| Formula | Symmetry | Case | Method | Remark | Result |
|---|---|---|---|---|---|
| beta-LFP | - | point defect V(O)× (3-fold site), 28-atom simulation cell | PBEsol | - | M_tot per cell 16 Bohr magnetons; maximum atom-resolved spin moment 3.495 Bohr magnetons |
| Rh₂FeTi₃ | No. 123 | - | optB88-vdW | doubtful: it includes the strain energy of another functional's geometry | ΔH_f -0.67 eV per atom |
| SnGa₃Pd(0 1 0) slab | No. 11 | t_film = 3.9 Å | HSEsol | - | density of electronic states g(E) within roughly 0.2 eV on either side of the Fermi level 0.278 states/eV per atom |
| RhLiKF₆(112̄0) slab | No. 149 | t_film = 10.5 Å | r²SCAN+D3(BJ) | - | EA 7.00 eV |
| Zn₂Cd₃S₃Se₂(1 0 0) slab | No. 44 | t_film = 4.0 Å | LDA | doubtful: it includes the strain energy of another functional's geometry | γ_surf 0.42 J m-2 |
| CoRaN₃ | No. 12 | - | HSE06 | - | calculated bandgap 0.74 eV |
| SnCsFBr₂(0 1 0) slab | No. 11 | t_film = 6.6 Å | optB88-vdW | doubtful: the cells may differ in a second way, such as a distortion that only some of them made, so their differences needn't come from the stated change | calculated bandgap 3.32 eV |
| Al₄Cu₄Pt₂IrCoZr₄ | No. 121 | - | r²SCAN+rVV10 | - | average volume per atom 15.3 Å³/atom |
| CsHF2 | C2/m | - | PBEsol | - | average volume per atom 22.9 Å³/atom |
| TiW2Mo4Al | R-3m | - | PBEsol | - | density of electronic states g(E) within roughly 0.4 eV on either side of the Fermi level 0.782 states/eV per atom |
| Sc₃SiN(1 0 0) slab | No. 127 | t_film = 12.1 Å | BEEF-vdW | - | work function 2.82 eV |
| Ba₂Se₃(1 1 0) slab | No. 109 | t_film = 12.8 Å | HSE06 | - | EA 3.14 eV |
| Hf₂PbBaO₆ | No. 44 | - | PBEsol | - | calculated largest gap near E_F 3.555 eV; calculated occupied-unoccupied gap 3.555 eV |
| In₂AsBi | No. 115 | point defect In(As)×, 32-atom cell, chemical potentials of the pure elements | PET-OMAD-S (machine-learned potential) | - | energy of formation 1.28 eV |
| AlTi₃O | No. 63 | - | PBEsol | - | density of electronic states g(E) within roughly 0.2 eV on either side of the Fermi level 0.578 states/eV per atom; G_H 86.13 GPa; modulus of elasticity (Hill average) 217.6 GPa; isotropic Poisson ratio (VRH) 0.263; v_L (polycrystal) 7.630 km s⁻¹; speed of sound (shear waves, polycrystal) 4.326 km s⁻¹ |
| InMgCsAs₂ | No. 12 | point defect V(As)× (3-fold site), 30-atom simulation cell | HSE06 | - | calculated largest gap near E_F 0.634 eV; calculated occupied-unoccupied gap 0.000 eV |